Compound	Symmetry	Case	Functional	Index of refraction at 589 nm (excitons included)
NbSeSH	R3m	-1.5% uniaxial strain along [11-20]	HSE06+BSE	3.767